Calculated properties

* (210)-oriented Zn2SnO4 surface in Pnma: r2SCAN surface energy 0.67 J/m2
* (001)-oriented MgIr2Si2 surface in I4/mmm: r2SCAN surface energy 1.18 J/m2
* (211)-oriented Au3Cd surface in Pm-3m: r2SCAN surface energy 0.87 J/m2
* (01-18)-oriented Zr2AsSe surface in R3m: r2SCAN surface energy 0.85 J/m2